## PbO₂ (I4₁/amd, tetragonal), +3% biaxial strain in the (100) plane
DFT (PBEsol) results
density of states within about 0.2 eV of the Fermi level: 0.759 states/eV per atom
energy relative to the unstrained cell: 15.57 meV/atom
mean in-plane stress, positive in tension: 4.741 GPa

## CuAl2-type Ta2Ni (I4/mcm), -3% biaxial strain in the (001) plane
HSE06 hybrid DFT results
lowest optical phonon at the zone centre (negative if imaginary): 51.88 cm⁻¹

## ScGeSbTe₄ (R3m, rhombohedral), +3% biaxial strain in the (0001) plane, other dimensions held
rVV10 results
remark: without LO-TO splitting
highest zone-center phonon frequency: 205 cm-1

## Mg₂ZnO₃ (Immm, orthorhombic)
DD-RSH-CAM results
theoretical band gap: 6.44 eV

## Hf₂ZrTi₃Nb₃Pd₃ (Cmm2, orthorhombic)
optB86b-vdW results
remark: doubtful: it includes the strain energy of another functional's geometry
energy of mixing from HfTiNbPd and ZrTiNbPd in the P4mm structure: 0.315 meV/atom

## SnSi5 (P3m1)
HSE06 hybrid DFT results
theoretical band gap: 0.58 eV

## MgCdInBi (Pmmm), -2.4% uniaxial strain along [001]
mBEEF results
volume: 25.0 Å³/atom

## Ti₅TaN₆ (P3̄m1, trigonal)
r²SCAN+SOC results
density of states within about 0.4 eV of the Fermi level: 0.424 states/eV per atom

## Ga2AlNP2 (I-4m2), +1.5% uniaxial strain along [001]
revPBE0 results
theoretical smallest direct gap: 2.126 eV

## Al4NP3 (Cm)
r2SCAN meta-GGA results
mean electron effective mass: 0.36 m_e

## Sr2Fe2OSe2F2 (I4/mmm), at 12 GPa
r2SCAN meta-GGA results
volume: 15.2 Å³/atom

## CsMgAgTe₂ (I4̄m2, tetragonal)
PBEsol+SOC results
remark: doubtful: it includes the strain energy of another functional's geometry
formation energy: -0.77 eV/atom

## Si₅C₃Ge₂ (I4̄m2, tetragonal), +0.8% biaxial strain in the (001) plane
AM05 results
density of states within about 0.2 eV of the Fermi level: 0.146 states/eV per atom

## CaIn3 (Fm-3m)
r2SCAN meta-GGA results
formation energy: -0.28 eV/atom

## MnAu₅ (P6̄2m, hexagonal), at 9 GPa
HSE06 hybrid DFT results
theoretical band gap: 0.00 eV

## Ti₂V₃Fe (R3̄m, rhombohedral)
HSE12 results
theoretical band gap: 0.00 eV

## Li2CdSiSe2STe (Cm), +0.8% biaxial strain in the (001) plane
r2SCAN meta-GGA results
volume: 24.6 Å³/atom

## Sc2TeSe (P-6m2), +3% uniaxial strain along [0001]
r2SCAN meta-GGA results
lattice constant a: 3.908 Å
lattice constant c: 7.021 Å
density: 5.301 g/cm³
mean distance to the nearest neighbour: 2.823 Å
shortest distance from Se to its first shell of neighbours: 2.785 Å
longest distance from Se to its first shell of neighbours: 2.785 Å

## tetragonal AgInSe₂
r2SCAN meta-GGA results
lowest optical phonon at the zone centre (negative if imaginary): 24.25 cm⁻¹
mean lattice thermal conductivity at 300 K: 1.041 W/(m K)
lattice thermal conductivity across the c axis at 300 K: 1.042 W/(m K)
lattice thermal conductivity along the c axis at 300 K: 1.039 W/(m K)
mean lattice thermal conductivity at 300 K with a single isotope of each element: 1.044 W/(m K)
experimental value: thermal conductivity 3 W/(m K) (298 K), thermal conductivity 3 W/(m K) (chalcopyrite, 300 K)

## Pt₃Rh (P6₃/mmc, hexagonal)
HISS+SOC results
theoretical band gap: 0.00 eV

## CuPSe (Pmn2₁, orthorhombic)
r²SCAN-L results
volume: 18.0 Å³/atom

## Ca2Zn2SiAs (P-6m2)
SG4 results
density of states within about 0.2 eV of the Fermi level: 0.538 states/eV per atom

## MgNiO2 (I41/amd)
HSE06 hybrid DFT results
remark: not the ground state
formation energy: -2.14 eV/atom

## ZrSnPtTe₆ (Cm, monoclinic)
rVV10 results
lowest optical phonon at the zone centre (negative if imaginary): 38.64 cm⁻¹

## Si3C (P-4m2), +1.6% biaxial strain in the (001) plane
PBEsol+D3(BJ) results
theoretical band gap: 0.00 eV

## MgZn₃S₃Se (R3m, rhombohedral)
DFT (PBEsol) results
volume: 20.8 Å³/atom

## Ti₃Fe₆InGa₂ (Immm, orthorhombic)
PET-OMat-S (machine-learned potential) results
volume: 13.0 Å³/atom

## Sc₂Se₃ (Immm, orthorhombic)
r2SCAN meta-GGA results
shear modulus (Hill average): 34.96 GPa
Young's modulus (Hill average): 85.73 GPa
Poisson's ratio (Hill average): 0.226
longitudinal speed of sound in a polycrystal: 4.731 km/s
transverse speed of sound in a polycrystal: 2.814 km/s

## SrCaNCl (P63mc)
evGW0@r²SCAN results
theoretical smallest direct gap: 3.854 eV

## Au₂AgCoIn₂ (P4̄m2, tetragonal)
DFT (PBEsol) results
remark: not the ground state
net magnetic moment: 0.27 μB/atom

## CaSnO₃ (Cmcm, orthorhombic), +2% uniaxial strain along [100], other dimensions held
HSE06 hybrid DFT results
theoretical band gap: 4.06 eV
experimental value: unstrained CaSnO3 (perovskite, Pnma): optical gap 4.44 eV

## Cs₂TeF₄Cl₂ (I4/mmm, tetragonal)
DFT (PBEsol) results
theoretical band gap: 3.24 eV